Calculated properties

When the aqueous cleavage of the Si-N bond of SiF3-N(SiH3)2 (a cluster model of silicon nitride) by H3PO4 (2 further explicit waters, etchant at 1 mol/L, associative path) is calculated with ωB97M-V/SMD//B3LYP-D4 (remark: this method missed its lab check; ωB97M-V's Si-N barriers are far below those from measured etch rates), the activation free energy at 25 °C (largest rise from the reactants or any earlier minimum) is 37.0 kJ mol⁻¹, the log10 of the pseudo-first-order Eyring rate constant per bond in s⁻¹ at 25 °C and 1 mol/L etchant is 6.3 and the log k_2 (Eyring, per bond, k_2 in M⁻¹ s⁻¹, 25 °C, infinite dilution) is 6.3.

When the reaction H2S(g) → S(surface) + H2(g) on Ru(101̄0) + 4.4 S/nm² (adsorbed on the bare surface) (0.92 nm² cell) is calculated with RPBE//r2SCAN+rVV10 (remark: r2SCAN+rVV10 missed its lab check; r2SCAN+rVV10's magnetism here may be an artefact), the cumulative average reaction energy up to this coverage, starting from zero is -2.22 eV.

We ran r2SCAN+rVV10 on the etch step (*N)2Si(OH)2 + H2O(g) + H2O(g) → (*N)Si(OH)3 + *NH + H2O(g) (H2O breaking the Si-N back bond, with a second H2O as the proton's relay; once the site has reacted with 1 H2O; the site also has a dative bond to *NH2) on (0001) surface of β-Si₃N₄ terminated by NH₂ (6.0 nm⁻²) and NH (6.0 nm⁻²) (1.50 nm² cell) (remark: other bonds change too) and found that its zero-point correction to the activation barrier (from an intermediate) is 0.03 eV and its ZPE correction to the transition-state energy relative to the separated reactants is 0.19 eV.

We ran r2SCAN on HSE06 geometries on a Mn–N defect pair (Mn_Ga–Nᵢ) in GaN (charge -1, spin 2, about Cs symmetry, nucleus: Ga with 4 N at 1.91 to 1.97 Å, 3.26 Å from the atom with the most spin) (remark: the isotropic part lacks core polarization; in a test radical the isotropic part was over 25% off the all-electron value) and found that its A_iso(⁶⁹Ga) is 9.13 MHz and its b(⁶⁹Ga) (axial hf term, A∥ = a + 2b) is 0.70 MHz.

When an Au–Se defect pair (Au_Si–Se_Si) in Si (charge +2, spin 1/2, about Cs symmetry, nucleus: Se with 3 Si at 2.43 Å and 1 Au at 2.71 Å, part of the defect, 4.18 Å from the atom with the most spin) is calculated with PBEsol on HSE06 geometries (remark: the isotropic part lacks core polarization; in a test radical the isotropic part was over 25% off the all-electron value), the selenium-77 isotropic hfcc is -3.57 MHz and the anisotropic ⁷⁷Se hyperfine coupling constant b (A∥ = a + 2b) is 3.39 MHz.

We ran ωB97M-V//ωB97X-D3(BJ) on the gas-phase silylation Cu(dmap)2 + SiH2Cl2 → Cu(SiHCl2)(dmap) + Hdmap (Hdmap: 1-dimethylamino-2-propanol, dmap: 1-dimethylamino-2-propoxide) and found that its Eckart tunneling correction factor for the highest transition state at 100 °C is 1, its Eckart tunneling correction factor for the highest transition state at 200 °C is 1, its Eckart tunneling correction factor for the highest transition state at 300 °C is 1 and its Eckart tunneling correction factor for the highest transition state at 400 °C is 1.

We ran transition-state theory on RPBE with r2SCAN+rVV10's prefactor on a lone Sb adatom at a step of Pt(100) whose edge runs along a close-packed row (remark: the same calculation in r2SCAN+rVV10 missed its lab check on barriers) and found that its terrace hopping rate per path at 25 °C is 1.3e-06 s⁻¹, its terrace hopping rate per path at 100 °C is 0.0063 s⁻¹, its terrace hopping rate per path at 250 °C is 97 s⁻¹ and its terrace hopping rate per path at 400 °C is 20000 s⁻¹.

When V_Al with 2 added H near the a-Al₂O₃/a-InGaZnO₄ interface (1.8 Å into the amorphous Al2O3 from interface 1) is calculated with r2SCAN (remark: one site in one model; shallow levels aren't counted), the stable charge state across the a-InGaZnO₄ band gap is -1 e.

We ran rev-vdW-DF2 on an ordered monolayer of the phosphonic acid C12H27O3P (R-PO(OH)2 → RPO3H* + ½ H2, R = dodecyl) on clean Re(0001) (remark: this kind of calculation missed its lab check) and found that its surface density that minimises the energy per adsorbed molecule (3.81, 4.36 and 5.08 compared) is 4.36 molecules/nm².

When N diffusion along the Σ5 (001) twist grain boundary in bcc Mo is calculated with r2SCAN (remark: this method missed its lab check), the segregation energy from the Mo lattice interior, most stable bulk site as reference (negative = stable segregation) is -2.69 eV.

We ran r2SCAN on HSE06 geometries on Cr incorporated on the Sn sublattice (Cr_Sn) in rutile SnO₂ (charge -1, spin 3/2, about D2h symmetry, nucleus: O with 1 Cr at 2.02 Å and 2 Sn at 2.04 Å, 2.02 Å from the atom with the most spin, mean of 2 alike) and found that its ¹⁷O C_Q is 6.29 MHz and its Voronoi spin population of the atom is 0.018 electrons.

When the H interstitial (Hᵢ) in CdTe (net spin 1 μB at charge 0 and 0 μB at charge -1) is calculated with DD-r2SCAN + one-dimensional multiphonon theory with HSE06 coupling (remark: one charge is never the lowest (negative U); one vibration describes it poorly; such values missed their lab check badly, and real capture can be far faster), the σ_n(T = 300 K) for direct multiphonon capture of an electron at a defect of charge 0 is 1.8e-24 cm².

When an ordered monolayer of the alkyne C14H26 (R-C≡CH → RCC* + ½ H2, R = dodecyl) on clean Ni(111) (5.5 molecules per nm², 2 per cell) is calculated with BEEF-vdW on rev-vdW-DF2 geometries (remark: not checked against measurements), the ΔE_rxn per molecule (vs uncoated surface + gas, negative if favourable) is -1.86 eV and the work function of the bare surface is 5.28 eV.

We ran transition-state theory on RPBE-D3(0) on r2SCAN+rVV10 geometries on one Br atom on free-standing graphene with a four-atom hole (one C and its three neighbours) (remark: not checked against measurements; bonds of the sheet break open; rough, by a factor of ten or more; no tunnelling) and found that its log10 of the hopping rate in 1/s over the barrier through the sheet, from the landing position at 25 °C is -19.2 and its log10 of the hopping rate in 1/s over the barrier through the sheet, from the landing position at 400 °C is -2.1.

We ran r2SCAN on Se on As's site next to interstitial H in zinc-blende GaAs (F-43m) (charge 0) (remark: such values missed their lab check, which had only other elements; one k-point can split like atoms by about 0.3 eV) and found that its ΔE_B(Ga 2p) w.r.t. perfect bulk (initial-state approx., 1 atom, 0.8 Å from defect center) is -0.77 eV, its initial-state contribution to the Ga 2p XPS binding-energy shift from the pristine crystal, averaged over 3 atoms 4.0 Å from the defect centre is -0.13 eV and its initial-state contribution to the Ga 2p XPS binding-energy shift from the pristine crystal, averaged over 3 atoms 4.1 Å from the defect centre is 0.30 eV.

We ran r2SCAN+rVV10//rev-vdW-DF2 on HCl adsorbed on the Si-terminated TaSi₂(101̄2) surface precovered with 5.9 Si atoms/nm² (1.53 nm² cell) (remark: the same calculation in rev-vdW-DF2 missed its lab check on clean surfaces; the search may have missed a lower arrangement of the layer) and found that its adsorption energy E_ads (negative = bound) is -0.28 eV and its adsorption energy difference from the bare surface (positive if weaker) is -0.04 eV.

We ran r2SCAN+rVV10 on the band of the antisymmetric Si-O stretch of O bonded to two Si (one mode per cell) at the reacting site before the step O-SiMe3* + ZrCl4 → O-ZrCl3* + SiMe3Cl (earlier: SiMe3(NMe2) binds at O-H and loses NMe2 as HNMe2) on α-cristobalite SiO₂(101) surface with 4.9 single silanol groups per nm² (1.6 nm² cell) (remark: such values missed their lab check in r2SCAN+rVV10) and found that its harmonic wavenumber is 1085 cm-1 and its harmonic freq. (deuterated, H → D) is 1085 cm-1.

We ran RPBE//r2SCAN+rVV10 on the reaction Ni(CH3COO)2* → Ni vacancy + Ni(CH3COO)2(g) at a top Ni atom (originally bonded to 5 Cl) on NiCl₂(101̄4) surface (1.44 nm² cell) (remark: not checked against measurements; a structure isn't fully relaxed; another spin state is close in energy) and found that its desorption energy of the volatile etch product is 0.19 eV.

When a C–W defect pair (C_O–W_Hf) in monoclinic HfO₂ (P2₁/c) (charge 0, on the O site with 3 Hf at 2.04 to 2.14 Å) is calculated with r2SCAN, the mean net Bader charge of 2 oxygen atoms located 3.6 Å from the center of the defect (algebraically higher of 2 site types there) is -1.29 e.

We ran r2SCAN with semicore states on an O atom (bonded to 2 Ga and 1 Zn at 1.81 to 2.01 Å) in amorphous In-Ga-Zn oxide (In:Ga:Zn = 1:2:1) (defect-free, quenched sample 6) (remark: such values missed their lab check; a learned potential made the glass) and found that its ¹⁷O quadrupole coupling constant (C_Q) is 5.25 MHz.

When the reaction Si-Si + HBr → Si-Br + H-Si of one molecule with one Si-Si bond in hydrogenated amorphous silicon, with 10% H (modelled as H12Si108) (at one 2.31 Å bond picked as typical, with the attacked Si bonded to 4 Si, and the leaving Si to 4 Si at angles of 100°, 103° and 109° to the bond) is calculated with r2SCAN+rVV10 (remark: this method missed its lab check on reaction energies; a learned potential made the glass; other bonds change too; some cells of the glass have a lower form; the molecule splits at another bond first; the attacked bond doesn't fully break), the reaction free energy ΔG (T = 25 °C, p = 1 bar for each gas) is 2.71 eV, the reaction free energy ΔG (T = 400 °C, p = 1 bar for each gas) is 3.30 eV and the reaction free energy ΔG (T = 900 °C, p = 1 bar for each gas) is 4.04 eV.

We ran r2SCAN+rVV10 on the reaction SiH3(NiPr2) → SiH3* + NiPr2* (dissociative adsorption) on bare TiN(100) (1.16 nm² cell) (remark: its electronic state is in doubt) and found that its zero-point energy correction to the activation energy from the adsorbed state is -0.08 eV, its zero-point energy correction to the transition-state energy relative to the separated reactants is -0.02 eV, its zero-point vibrational energy (ZPVE) correction to the adsorption energy of the reactant before it reacts is 0.06 eV and its zero-point energy correction to the reaction energy from the separated reactants to the product is -0.02 eV.

We ran HSE06-D3(BJ)//r2SCAN+rVV10 on the reaction O-H* + SiH3(NiPr2) → O-SiH3* + HNiPr2 (first ligand exchange) on chlorinated α-Al2O3(0001), with 5.1 terminal Cl and 5.1 bridging OH per nm² (1.37 nm² cell) (remark: not checked against measurements) and found that its adsorption energy of the reactant before it reacts (negative values mean binding) is -0.41 eV, its net reaction energy including product desorption, from separated reactants to separated products is 0.32 eV and its energy change from the separated reactants to the separated products, at the energetically preferred site found is 0.05 eV.

When the reaction SiH3N(CH3)2* → SiH2N(CH3)2* + H* on Si-terminated NbSi2(10-12) precovered with 13.7 Si per nm² (1.53 nm² cell) is calculated with harmonic transition-state theory on optB88-vdW//rev-vdW-DF2 (remark: the same calculation in rev-vdW-DF2 missed its lab check on clean surfaces' barriers; the surface itself rearranges; the layer has a lower arrangement that the search missed; the barrier may be too high, as the path starts above the reactants' lowest state; may be too fast, as any rise to the separated fragments isn't counted), the log₁₀ of the forward rate constant k_f (s⁻¹) at 200 °C is 3.2, the log₁₀ of the forward rate constant k_f (s⁻¹) at 300 °C is 5.0 and the log₁₀ of the forward rate constant k_f (s⁻¹) at 400 °C is 6.2.

When the gas-phase addition Mo((CH3)3CN)2Cl2 + BH3 → MoH(BH2NC(CH3)3)((CH3)3CN)Cl2 is calculated with PW6B95-D3(BJ)//ωB97X-D3(BJ) (remark: not checked against measurements), the TS enthalpy at 298 K relative to separated reactants (singlet pathway, step 2 of 2) is -94.2 kJ mol⁻¹.

We ran LDA on cation-deficient wurtzite Zn₀.₆₇Mg₀.₃₃O with 2.08% of cation sites vacant to compensate La on 4.17% of cation sites (stress-free, one quasi-random Zn29Mg16La2O48 cell, lowest unconstrained path found for polarization reversal in 48 formula units) (remark: not checked against measurements) and found that its energy barrier to polarisation reversal, ΔE_b is 40.3 meV per formula unit.

We ran r2SCAN+rVV10 on the reaction Cu(PEt3)* + 2 Cl* → Cu vacancy + CuCl2(PEt3)(g) at a top Cu atom (originally bonded to 4 Cl) on CuCl₂(001) surface (1.67 nm² cell) (remark: not checked against measurements; a lower magnetic state may exist; a state may be metastable) and found that its desorption energy of the volatile etch product is 2.49 eV.

When Er incorporated on the Zn sublattice (Er_Zn) in MgZnO₂ (Pmc2₁) (an ordered alloy, with the pure elements as reservoirs) is calculated with rev-vdW-DF2 with HSE06 band edges (remark: the guest's 4f shell is frozen; not checked against measurements), the defect formation energy E^f for a mid-gap Fermi level is -4.35 eV and the ground-state defect charge for E_F − E_V = E_g/2 is 1 e.

When a Ga atom (bonded to 4 O; to 5 O without the defect; 2.08 Å from the defect) at an O vacancy (charge +2; the missing O was bonded to 2 Ga and 1 Zn; nearest metals Ga at 2.0 Å, Ga at 2.1 Å, Zn at 2.5 Å, Ga at 3.6 Å and Zn at 3.7 Å) in amorphous Ga-Zn oxide (Ga:Zn = 5:1) is calculated with r2SCAN (remark: not checked against measurements; a learned potential made the glass; without the cell's charged background, about 0.2 eV higher per unit of positive charge; with the core hole its sign may differ), the initial-state gallium 1s core-electron binding energy minus its mean value in the film without defects is 0.59 eV and the defect-induced initial-state shift in the Ga 1s binding energy of the same atom is 0.60 eV.

We ran r2SCAN+rVV10//rev-vdW-DF2 on the gas–solid reaction W(C₆H₆)₂(g) + 6 O₂(g) -> W(s) + C₆H₆(g) + 6 CO₂(g) + 3 H₂(g) (remark: this method missed its lab check, putting depositions too far uphill) and found that its electronic energy change of the reaction, ΔE is -25.71 eV, its thermodynamic driving force as ΔG of reaction at 200 °C, each gas at 1 bar is -27.74 eV, its thermodynamic driving force as ΔG of reaction at 300 °C, each gas at 1 bar is -28.10 eV and its thermodynamic driving force as ΔG of reaction at 400 °C, each gas at 1 bar is -28.47 eV.

We ran r2SCAN with HSE06 band edges on W incorporated on the Zr sublattice (W_Zr) in monoclinic ZrO₂ (in the growth that favours it most, with chemical potentials relative to the elements of 0 eV for W and -4.94 eV for Zr) (remark: not checked against measurements) and found that its defect formation energy ΔH_D,q (q = -3, E_F = E_V) is 15.83 eV.

We ran r2SCAN with semicore states on an O atom (bonded to 2 In and 2 Zn at 1.90 to 2.30 Å) in amorphous In-Ga-Zn oxide (In:Ga:Zn = 2:1:3) (defect-free, quenched sample 3) (remark: such values missed their lab check; a learned potential made the glass) and found that its ¹⁷O quadrupole coupling constant (C_Q) is -2.24 MHz.